First-principles data

Formula & Symmetry & System & Functional & Calculated widest gap near the Fermi level [eV] & Calculated gap between filled and empty levels [eV] \\
\hline
HgS3Se2Zn4 & Imm2 & neutral Zn vacancy (site 4 of 4), 30-atom supercell & DFT (LDA) & 0.853 & 0.000 \\